DFT results

At the r2SCAN level, the (11-22) surface of Ni5Si3 in P63/mcm (no spin) shows a specific surface energy of 1.64 J/m².
At the r2SCAN level, pentacopper silicide(10-10) surface in P-62m shows a specific surface energy of 1.51 J/m².